Calculated properties

* Ag<sub>2</sub>Co<sub>2</sub>Cu<sub>3</sub> [R3m], P = 3 GPa: EAM (force field) V/N 13.2 Å³/atom
* CrCo7 [P-6m2]: DFT-LDA (remark: doubtful) V/N 9.9 Å³/atom